* Ni3Cu2Zn4 in No. 12: r2SCAN bulk resistivity times mean free path along the axis where the product is largest 12.7 ×10⁻¹⁶ Ω m²
* Ba3Ca2Au4Zn2 in No. 164: r2SCAN bulk resistivity times mean free path along the axis where the product is largest 33.1 ×10⁻¹⁶ Ω m²
* Nb4Fe5Zn in No. 123: r2SCAN bulk resistivity times mean free path along the axis where the product is largest 104 ×10⁻¹⁶ Ω m²
* LaPd2PtP in No. 129: r2SCAN bulk resistivity times mean free path along the axis where the product is largest 22.2 ×10⁻¹⁶ Ω m²
* ordered Zr2.5Ti2.5Sn3 in No. 38: r2SCAN bulk resistivity times mean free path along the axis where the product is largest 38.0 ×10⁻¹⁶ Ω m²
* Sr3Sn4Sb in No. 140: r2SCAN bulk resistivity times mean free path along the axis where the product is largest 44.3 ×10⁻¹⁶ Ω m²
* Pd12Ag6Se in No. 148: r2SCAN bulk resistivity times mean free path along the axis where the product is largest 24.1 ×10⁻¹⁶ Ω m²
* Y3GeO2 in No. 71: r2SCAN bulk resistivity times mean free path along the axis where the product is largest 26.9 ×10⁻¹⁶ Ω m²